crystal  symmetry  theory  result
BaMgAgGe2  I-4m2  r2SCAN  electron-phonon interaction constant λ_el-ph 0.25; relative contribution of the three lowest phonon branches to λ 23 %; superconducting transition temperature 0.00 K; anisotropic superconducting transition temperature 0.00 K; Sommerfeld constant γ including the electron-phonon factor (1 + λ) 3.9 mJ/(K² mol of formula units); N(E_F) for both spins 0.26 per eV per atom
Sc4GeSe3  No. 139  r2SCAN  electron-phonon interaction constant λ_el-ph 0.30; relative contribution of the three lowest phonon branches to λ 12 %; superconducting transition temperature 0.00 K; anisotropic superconducting transition temperature 0.00 K; Sommerfeld constant γ including the electron-phonon factor (1 + λ) 10 mJ/(K² mol of formula units); N(E_F) for both spins 0.41 per eV per atom
Gd2CCl  No. 166  PBEsol  electron-phonon coupling strength in the minority spin channel 0.27; transport EPC parameter in the minority spin channel 0.29
calcium nickel silicide (CaNiSi2)  No. 63  r2SCAN  electron-phonon interaction constant λ_el-ph 0.42; relative contribution of the three lowest phonon branches to λ 39 %; superconducting transition temperature 0.48 K; anisotropic superconducting transition temperature 0.65 K; superconducting transition temperature from the McMillan formula 0.57 K; superconducting transition temperature from the Allen–Dynes formula 0.58 K
lanthanum gold germanide (LaAuGe)  No. 186  r2SCAN  electron-phonon interaction constant λ_el-ph 0.25; relative contribution of the three lowest phonon branches to λ 27 %; superconducting transition temperature 0.00 K; anisotropic superconducting transition temperature 0.00 K; Sommerfeld constant γ including the electron-phonon factor (1 + λ) 1.8 mJ/(K² mol of formula units); N(E_F) for both spins 0.20 per eV per atom
strontium platinum antimonide (SrPtSb)  No. 187  PBEsol with spin–orbit coupling  electron-phonon interaction constant λ_el-ph 0.54; relative contribution of the three lowest phonon branches to λ 70 %; superconducting transition temperature 0.89 K; anisotropic superconducting transition temperature 1.0 K; superconducting transition temperature from the McMillan formula 1.0 K; superconducting transition temperature from the Allen–Dynes formula 1.0 K
AlHf2N MAX phase  No. 194  r2SCAN  electron-phonon interaction constant λ_el-ph 0.33; relative contribution of the three lowest phonon branches to λ 16 %; superconducting transition temperature 0.00 K; anisotropic superconducting transition temperature 0.00 K; Sommerfeld constant γ including the electron-phonon factor (1 + λ) 4.1 mJ/(K² mol of formula units); N(E_F) for both spins 0.33 per eV per atom
intermetallic La2Ni2Zn  No. 71  r2SCAN  electron-phonon interaction constant λ_el-ph 0.77; relative contribution of the three lowest phonon branches to λ 41 %; superconducting transition temperature 3.4 K; anisotropic superconducting transition temperature 3.7 K; superconducting transition temperature from the McMillan formula 3.6 K; superconducting transition temperature from the Allen–Dynes formula 3.8 K
ThAs  Fm-3m  PBEsol with spin–orbit coupling  electron-phonon interaction constant λ_el-ph 0.31; relative contribution of the three lowest phonon branches to λ 70 %; superconducting transition temperature 0.00 K; anisotropic superconducting transition temperature 0.00 K; Sommerfeld constant γ including the electron-phonon factor (1 + λ) 4.4 mJ/(K² mol of formula units); N(E_F) for both spins 0.71 per eV per atom
CrB-type NiHf  -  PBEsol with spin–orbit coupling  electron-phonon interaction constant λ_el-ph 0.38; relative contribution of the three lowest phonon branches to λ 55 %; superconducting transition temperature 0.11 K; anisotropic superconducting transition temperature 0.18 K; superconducting transition temperature from the McMillan formula 0.14 K; superconducting transition temperature from the Allen–Dynes formula 0.15 K
scandium cobalt aluminum germanide (Sc2CoAl4Ge2)  No. 139  r2SCAN  electron-phonon interaction constant λ_el-ph 0.18; relative contribution of the three lowest phonon branches to λ 17 %; superconducting transition temperature 0.00 K; anisotropic superconducting transition temperature 0.00 K; Sommerfeld constant γ including the electron-phonon factor (1 + λ) 5.5 mJ/(K² mol of formula units); N(E_F) for both spins 0.22 per eV per atom
AlTi3N4  Pm-3m  r2SCAN  electron-phonon interaction constant λ_el-ph 0.73; relative contribution of the three lowest phonon branches to λ 43 %; superconducting transition temperature 9.7 K; anisotropic superconducting transition temperature 13 K; superconducting transition temperature from the McMillan formula 11 K; superconducting transition temperature from the Allen–Dynes formula 11 K